Calculated properties

- nickel bromide (NiBr2) in R-3m, 2D form, 1-layer-thick film: MACE-MPA-0+D3(BJ) (machine-learned potential) energy of formation -0.6 eV per atom
- TiPdSi2 (titanium palladium silicide) in Pmc2_1: DFT-PBE energy of formation -0.5 eV per atom